Measurements on GeTe (R3m) find an electron affinity of 4.2 eV (2e+20 carriers per cm³, from Al-Al2O3-GeTe junction, tunnelling). We ran PBE0@PBE on the rhombohedral germanium telluride(11-20) surface (6.3 Å film) and found that its electron affinity is 3.92 eV.

We ran DFT-r2SCAN on the (010) face of HfTiO4 (hafnium titanate) (space group P2/c) (11.2 Å film) and found that its electron affinity is 4.42 eV.